DFT results

- Pd adatom on free-standing h-BN monolayer containing a four-atom nanopore (one N and its three nearest neighbours) with one H attached to each of its 6 rim atoms, at its adsorption site: r²SCAN+rVV10 Bader charge of Pd 0.02 e, Hirshfeld moment of Pd 0.00 μB, net spin moment 0 μB, shortest Pd-N distance 2.17 Å, shortest Pd-B distance 2.33 Å
- single Pd atom on unsupported pristine single-layer graphene at 4% equibiaxial tensile strain, at its adsorption site: r²SCAN+rVV10 Bader charge of Pd 0.23 e, Hirshfeld moment of Pd 0.00 μB, net spin moment 0 μB, shortest Pd-C distance 2.13 Å